{"compound": "CsAuHg", "space_group": "Pnma", "system": "(110) surface", "method": "r²SCAN", "surface formation energy [J/m²]": 0.19}
{"compound": "Fe2OCl4", "space_group": "C2/m, monoclinic", "method": "r2SCAN+U+rVV10", "computed smallest direct band-gap energy E_g,dir [eV]": 2.40}
{"compound": "HfCrSn2", "space_group": "Pmma, orthorhombic", "method": "r²SCAN", "net spin moment [μ_B/atom]": 0.00}
{"compound": "GaNbO3", "space_group": "P-1, triclinic", "method": "r²SCAN", "remark": "the magnetic order is undecided", "largest atomic magnetic moment [μB]": 0.42, "saturation magnetization [T]": 0.00, "Fermi-level spin polarization magnitude [%]": 0.00}